Computed values

1. RbK2AlF6 (Fm-3m): r²SCAN density ρ 2.99 g/cc, decomposition energy (negative if stable) 74 meV per atom, atomisation energy per atom 4.49 eV/atom
2. KLiS·3H2O (R3): r²SCAN+rVV10 density ρ 1.52 g/cc, decomposition energy (negative if stable) 41 meV per atom, atomisation energy per atom 3.50 eV/atom
3. Sr4Hg3O7 (R-3m): r²SCAN density ρ 6.43 g/cc, decomposition energy (negative if stable) 5 meV per atom, atomisation energy per atom 4.04 eV/atom
4. NaTl3 (Fm-3m): r²SCAN density ρ 9.34 g/cc, atomisation energy per atom 1.91 eV/atom, total density of states (TDOS) at EF 0.412 per eV per atom
5. titanous fluoride (TiF3) (C2/c): r²SCAN+U density ρ 3.12 g/cc, decomposition energy (negative if stable) -182 meV per atom; vs measured: TiF3 (R-3c): density 3 g/cm³ (powder)
6. europium(II) orthophosphate (Eu3(PO4)2) (P-3m1): r²SCAN density ρ 6.07 g/cc, atomisation energy per atom 5.80 eV/atom
7. MgMn2P2 (P-3m1): r²SCAN density ρ 3.73 g/cc, decomposition energy (negative if stable) -3 meV per atom, atomisation energy per atom 3.64 eV/atom
8. PbLa4I5 (C2/m): r²SCAN density ρ 5.62 g/cc, decomposition energy (negative if stable) 14 meV per atom, atomisation energy per atom 3.92 eV/atom, total density of states (TDOS) at EF 0.56 per eV per atom
9. CsAuHfSe2S (Cmcm): r²SCAN+rVV10 density ρ 7.40 g/cc, decomposition energy (negative if stable) 85 meV per atom, atomisation energy per atom 4.49 eV/atom
10. TaI3Br2 (P63/mmc): optB86b-vdW density ρ 4.65 g/cc, decomposition energy (negative if stable) 77 meV per atom
11. Mg2SeS (R-3m): r²SCAN+rVV10 density ρ 3.51 g/cc, decomposition energy (negative if stable) 13 meV per atom, atomisation energy per atom 3.93 eV/atom
12. Ta2CoBe3 (P63/mmc): r²SCAN density ρ 10.61 g/cc, atomisation energy per atom 5.57 eV/atom, total density of states (TDOS) at EF 0.56 per eV per atom
13. Sr2MnReO6 (P21/c): r²SCAN density ρ 6.78 g/cc, decomposition energy (negative if stable) 0 meV per atom, atomisation energy per atom 5.64 eV/atom, total density of states (TDOS) at EF 0.20 per eV per atom
14. RbBaAs (P63/mmc): r²SCAN density ρ 4.73 g/cc, decomposition energy (negative if stable) 22 meV per atom, atomisation energy per atom 2.85 eV/atom
15. Ru2CrSb (Fm-3m): r²SCAN density ρ 10.44 g/cc, decomposition energy (negative if stable) 4 meV per atom, atomisation energy per atom 4.76 eV/atom, total density of states (TDOS) at EF 0.77 per eV per atom
16. NiMnO(PO4) (C2/c): r²SCAN+U density ρ 4.27 g/cc, decomposition energy (negative if stable) 7 meV per atom
17. AlMoO4 (P-1): r²SCAN density ρ 5.29 g/cc, decomposition energy (negative if stable) 42 meV per atom, atomisation energy per atom 6.00 eV/atom
18. MgPtH6 (R-3): r²SCAN density ρ 5.41 g/cc, decomposition energy (negative if stable) 62 meV per atom, atomisation energy per atom 2.84 eV/atom
19. Ti3Pd3Si2P (P-62m): r²SCAN density ρ 6.92 g/cc, atomisation energy per atom 5.22 eV/atom, total density of states (TDOS) at EF 0.48 per eV per atom
20. K4IrO5 (P-1): r²SCAN density ρ 4.40 g/cc, decomposition energy (negative if stable) -11 meV per atom, atomisation energy per atom 3.85 eV/atom
21. CsV2O5 (P4/nmm): r²SCAN+U density ρ 3.30 g/cc, decomposition energy (negative if stable) 8 meV per atom; vs measured: CsV2O5 (monoclinic, P21/c): density 3.87 g/cm³
22. LaOs2Si2 (I4/mmm): r²SCAN density ρ 10.50 g/cc, atomisation energy per atom 6.38 eV/atom, total density of states (TDOS) at EF 0.52 per eV per atom
23. Cs2NaNiF6 (C2/m): r²SCAN+U density ρ 4.61 g/cc
24. LiAgB2O4 (I-4): r²SCAN+rVV10 density ρ 4.93 g/cc, decomposition energy (negative if stable) 152 meV per atom, atomisation energy per atom 5.60 eV/atom